Crystal & Functional & Remark & d$_{min}$(Al–Mo), adsorbate Al to surface Mo [angstrom] & d$_{min}$(H–Mo), adsorbate H to surface Mo [angstrom] & d$_{min}$(I–Mo), adsorbate I to surface Mo [angstrom] & Longest Al–H bond in the adsorbed species [angstrom] \\
\hline
AlH$_2$I adsorbed on the Mo (110) facet & rev-vdW-DF2 & a bond is so stretched that an adsorbate may be little more than its pieces & 2.62 & 1.84 & 2.83 & 1.80 \\